Eu5(BO3)3F [Pnma]; hybrid DFT (HSE06); calculated energy band gap: 2.2 eV
C6H8Cl8N4Pt [Pnnm]; r2SCAN+rVV10; calculated energy band gap: 2.4 eV
BaPtAg2In4 [R-3m]; DFT (r2SCAN); calculated energy band gap: 0.0 eV
Pb4Zr3TiO12 [Pm, #6]; GW (G0W0@r2SCAN); calculated energy band gap: 4.3 eV